First-principles data

At the SevenNet-0 (machine-learned potential) level, Sn$_{2}$ZnMgO$_{6}$ (R3, #146) (+3% biaxial strain in the (11-20) plane, other dimensions held) shows a strain energy E$_{s}$ of 19.25 meV per atom and a mean in-plane stress (negative in compression) of 7.985 GPa. At the WC level, Al$_{4}$ZnAg$_{2}$Pd (Amm2, #38) (-1.6% biaxial strain in the (010) plane) (remark: doubtful) shows a strain energy E$_{s}$ of 2.360 meV per atom. At the MACE-MPA-0+D3(BJ) (machine-learned potential) level, Ti2Si2N4SO (Cm) (-1% biaxial strain in the (001) plane) shows a strain energy E$_{s}$ of 2.367 meV per atom and a mean in-plane stress (negative in compression) of -2.965 GPa. At the PET-OMat-S (machine-learned potential) level, Ni$_{2}$Co$_{2}$SiGe (Pm, #6) (-0.75% uniaxial strain along [001]) shows a strain energy E$_{s}$ of 0.423 meV per atom and a uniaxial stress (tension positive) of -1.610 GPa.